Al2 Co6 Ga3 In1 (Cm, monoclinic); SevenNet-l3i5 (machine-learned potential); E_f: -0.3 eV atom⁻¹
Mg6 O8 Sn1 (Fm-3m, cubic); vdW-DF-cx; E_f: -2.7 eV atom⁻¹
PdNi5 (C2/m), spins ferromagnetic; SOGGA (remark: doubtful: it includes the strain energy of another functional's geometry); E_f: 0.0 eV atom⁻¹
C2 Ge3 Sn5 (R3m, rhombohedral); r²SCAN; E_f: 0.6 eV atom⁻¹
W2RuCo (P4/mmm); SCAN; E_f: 0.1 eV atom⁻¹
Al2 Ir1 Rh3 W2 (Cmcm, orthorhombic); r²SCAN; E_f: -0.7 eV atom⁻¹
Al1 La2 Sc1 Se6 (Fm-3m, cubic); GGA-PBEsol; E_f: -1.3 eV atom⁻¹
Mg3 S1 Se2 (P3m1, trigonal); AM05 (remark: doubtful: it includes the strain energy of another functional's geometry); E_f: -1.3 eV atom⁻¹